Calculated properties

Crystal  Space group  Method  Result
SnHf4C2S  P-6m2, hexagonal  r2SCAN meta-GGA  hafnium 5d occupation number per atom 3.0; centre of gravity of the occupied Hf 5d states with respect to the Fermi energy -3.72 eV; tin 5s occupation number per atom 1.4; centre of gravity of the occupied Sn 5s states with respect to the Fermi energy -7.81 eV; tin 5p occupation number per atom 2.7; centre of gravity of the occupied Sn 5p states with respect to the Fermi energy -3.33 eV
InRh5Y2Ge2  P4/mbm, tetragonal  r2SCAN meta-GGA  yttrium 4d occupation number per atom 2.0; centre of gravity of the occupied Y 4d states with respect to the Fermi energy -3.19 eV; rhodium 4d occupation number per atom 8.4; centre of gravity of the occupied Rh 4d states with respect to the Fermi energy -2.83 eV; indium 5s occupation number per atom 1.1; centre of gravity of the occupied In 5s states with respect to the Fermi energy -6.45 eV